{"compound": "Ge3SeS2", "space_group": "#11", "system": "S vacancy (V(S)), 2e (0.73, 0.25, 0.95), under optimal growth conditions for forming this defect", "method": "r2SCAN+rVV10 with HSE06 band edges", "remark": "further charges may be stable", "formation energy with the Fermi level at midgap [eV]": 1.56}